First-principles data

[DFT (r2SCAN)] Nb4Zn5 (space group I4/mmm): average interband contribution to Im(ε) in the 800–2500 nm range = 34
[r²SCAN+rVV10] rhombohedral FrSbO₃ (space group R3̄): occupation n_5s per Sb atom = 0.7, occupied Sb 5s band centre relative to the VBM = -7.26 eV, occupation n_5p per Sb atom = 1.1, occupied Sb 5p band centre relative to the VBM = -3.68 eV, occupation n_2p per O atom = 5.1, occupied O 2p band centre relative to the VBM = -1.62 eV
[DFT (r2SCAN)] trigonal BiPtSe (space group P3m1): bare plasma frequency ωpl = 5.59 eV, rms band velocity at the Fermi level = 7.53 ×10⁵ m/s, product of electrical resistivity ρ and carrier mean free path λ = 12.9 ×10⁻¹⁶ Ω m², ωp,min = 4.55 eV, maximum plasma frequency = 6.05 eV, electrical resistivity times electron mean free path (ρ·λ) for transport along the best axis = 11.1 ×10⁻¹⁶ Ω m²
[DFT (r2SCAN)] Ca2MgSnN (space group P4/mmm): imaginary part of the interband dielectric function at 0.5 eV = 13, imaginary part of the interband dielectric function at 0.75 eV = 11, imaginary part of the interband dielectric function at 1 eV = 7.0, imaginary part of the interband dielectric function at 1.25 eV = 3.8, imaginary part of the interband dielectric function at 1.5 eV = 1.9, imaginary part of the interband dielectric function at 2 eV = 3.1